{"formula": "Ge4Si4TaTi2Zr", "sg": "C222", "xc": "DFT (LDA)", "remark": "doubtful: it includes the strain energy of another functional's geometry", "ΔH_mix relative to TiTaGe2Si2 (F222) and TiZrGe2Si2 (F222) [meV atom⁻¹]": -5.461}